monoclinic Al5In6GeP10Sb2 [Cm], pair in the far arrangement; DFT-LDA (remark: doubtful: it includes the strain energy of another functional's geometry); E_int of the pair (< 0 for attraction): 0.165 eV
monoclinic AlTi8S9 [Cc], mid pair; HSE06 hybrid DFT (remark: doubtful: it includes the strain energy of another functional's geometry); E_int of the pair (< 0 for attraction): 0.122 eV